Computed values

hexagonal La₂O₂S (space group P3̄m1), (112̄0) facet, film thickness 6.0 Å
functional: DFT-PBEsol
ionization potential (IP): 4.03 eV

Zr₆GeSb₂ (space group P6̄2m), (101̄0) facet, film thickness 6.5 Å
functional: r2SCAN+SOC
remark: doubtful: it includes the strain energy of another functional's geometry
E_surf: 1.57 J m-2